Simulation summary

Na5AtBr4 (space group C2/m) was studied in r²SCAN shifted to the HSE06 gap + spin-orbit coupling, where its refractive index at long wavelengths equals 1.77, its electronic permittivity equals 3.13, its refractive index at 589 nm equals 1.81, its birefringence at long wavelengths equals 0.006, its birefringence at 589 nm equals 0.008 and its Abbe number equals 25. MnAlW2O8 (space group Pc) was studied in r²SCAN+U shifted to the HSE06 gap, where its refractive index at long wavelengths equals 2.44, its electronic permittivity equals 5.93, its refractive index at 589 nm equals 2.56, its birefringence at long wavelengths equals 0.098, its birefringence at 589 nm equals 0.233 and its onset of direct absorption at 1 per μm equals 1.57 eV.